With DFT (r2SCAN), we obtain for Y3Pd2Sn4 (C2/m) a second-order elastic constant C44 of 39.4 GPa, a second-order elastic constant C55 of 26.2 GPa, a second-order elastic constant C66 of 31.7 GPa, a second-order elastic constant C15 of -27.1 GPa, a second-order elastic constant C25 of -10.6 GPa and a second-order elastic constant C35 of -14.4 GPa.
Calculations on tetragonal Rh₄ScGe₆ (I4̄2m, No. 121) with DFT (r2SCAN) (remark: metallic, and in good metals electrons carry most of the heat) yield a K/G of 2.49, a longitudinal wave velocity of 5.41 km/s, a transverse wave speed c_T of 2.77 km/s, a Debye-averaged speed of sound of 3.10 km/s, a Debye temperature of 358 K and a κ_ph,min of 0.92 W/mK.